First-principles data

| Crystal | Space group | Functional | Result |
|---|---|---|---|
| mercury selenide (HgSe) | Pa-3 | r²SCAN+rVV10 | net magnetic moment μ 0.00 μB per atom |
| CeZr₂C₂N | P4/nmm | PBEsol | enthalpy of formation -1.08 eV atom⁻¹ |
| Ti₉VB₂Sb₆ | P312 | PBEsol | cell volume per atom 16.1 Å^3/atom |
| Ta₂Ni₅Pd | P4/mmm | PBEsol | cell volume per atom 12.5 Å^3/atom |